| Formula | Symmetry | Case | Theory | Remark | Result |
|---|---|---|---|---|---|
| AgMn2InSe4 | I-4 | - | r²SCAN+rVV10 | - | shear modulus 13 GPa; elastic modulus 37 GPa |
| (104)-oriented ZnSb2 surface | I-42d | - | r²SCAN+rVV10 | - | surface formation energy 0.50 J m-2 |
| SrY2B15H2 | I4/mmm | - | r²SCAN | - | formation enthalpy -0.47 eV per atom |
| Ca6GeO8 | Fm-3m | - | r²SCANh | - | net spin moment 0.00 Bohr magnetons per atom |
| Sr2AuO3 | C2/m | gap: HSE06, wavelength: 589, thickness: 500 | HSE06 (with r²SCAN's spin-orbit coupling added) | - | calculated band gap in the presence of spin-orbit coupling 2.24 eV; calculated direct–fundamental bandgap difference ΔE_g with spin-orbit coupling (SOC) 0.10 eV |
| Cs2Co2PtTe6 | P21/c | temperature: 300 | Boltzmann equation in r²SCAN | - | κ_l,avg at T = 300 K (r²SCAN) 0.84 W/mK; κ_lat along the lowest-conductivity axis (T = 300 K, BTE, r²SCAN) 0.40 W/mK; κ_L anisotropy (max/min) at 300 K from the r²SCAN phonon BTE 2.87; mean relative phonon linewidth at 300 K (BTE, r2SCAN) 2.50 %; coherence fraction κ_C/(κ_P + κ_C) at 300 K from r2SCAN BTE calculations 14.00 % |
| ThMo6S8 | R-3 | - | an independent-particle absorption spectrum (r²SCAN, shifted to HSE06's gap) | by direct transitions alone, 0.19 eV above the indirect gap | optical absorption edge taken at α = 1 μm⁻¹ 1.58 eV |
| ScTi(BO3)2 | P2/c | - | HSE06 | - | V/N 9.7 Å3/atom |
| (011)-oriented CoFe2S3 surface | Imm2 | - | r²SCAN | perhaps lowered by a distortion | surface formation energy 0.77 J m-2 |
| Cs2ScP2O6ClF2 | P-3m1 | - | r²SCAN | - | net spin moment 0.00 Bohr magnetons per atom |
| Cu2GeSb | P-6m2 | - | r²SCAN | - | shear modulus 29 GPa; elastic modulus 80 GPa |
| MgAl2TiO6 | R3 | - | r²SCAN+U, at 300 K with vibrations | - | vibrationally corrected r²SCAN+U equilibrium volume at 300 K 9.43 Å3/atom |
| Rb4Mg3Hg3Te8 | I222 | temperature: 300 | r²SCAN+rVV10 | - | largest principal value of the r2SCAN BTE lattice thermal conductivity tensor at 300 K 0.34 W/mK; r2SCAN-BTE orientationally averaged lattice thermal conductivity at 300 K in the isotopically pure limit 0.29 W/mK; proportion of heat-carrying phonon scattering due to four-phonon interactions in an r2SCAN BTE calculation at 300 K 16.7 %; κ-weighted median phonon MFP (r2SCAN, BTE, 300 K) 14.8 nm; r2SCAN phonon thermal conductivity in the a direction at 300 K from Boltzmann transport theory 0.28 W/mK; κ_L along b at 300 K (r2SCAN, phonon BTE) 0.34 W/mK |
| stibiocolumbite (NbSbO4) | - | - | r²SCAN+rVV10 | - | shear modulus 50 GPa; elastic modulus 125 GPa |
| BeAl2S4 | Fd-3m | - | r²SCAN+rVV10 | - | V/N 16.3 Å3/atom |
| (010)-oriented InGa3N4 surface | Pmn21 | - | r²SCAN | - | surface formation energy 1.68 J m-2 |